First-principles data

## RuSi₄P₄ (No. 1)
r²SCAN + spin-orbit coupling results
intrinsic thermopower at 900 K with a scattering rate proportional to the density of states: -646 μV K⁻¹

## Ca2MgBiN (P4/mmm)
HSE06 + spin-orbit coupling results
intrinsic thermopower at room temperature with a scattering rate proportional to the density of states: -68 μV K⁻¹
intrinsic thermopower at 600 K with a scattering rate proportional to the density of states: -47 μV K⁻¹
intrinsic thermopower at 900 K with a scattering rate proportional to the density of states: -30 μV K⁻¹